Simulation summary

With transition-state theory on HSE06-D3(BJ)//r2SCAN+rVV10 (no better than guessing on published processes), we obtain for the initial uptake of Si3H8 with no inhibitor on bare Si0.5Ge0.5(100), with buckled dimers (p(2×2)) versus amorphous SiO2 with 4.1 OH per nm² (precursor supplied at 10 Pa) (remark: r2SCAN+rVV10 missed its lab check on sticking probabilities; first steps on ideal surfaces, not a film's selectivity; one patch of a glass that a learned potential made; the limits are for a further step that takes 1 s or no time; the slab has a lower form; this approach missed its lab check on selectivity) a lower bound on log10 of the ratio of the uptake rate on bare SiGe to that on SiO2 at 600 °C of 7.6 and an upper bound on the base-10 logarithm of the ratio of the uptake rate on adsorbate-free SiGe to that on SiO2 at 600 °C of 8.8.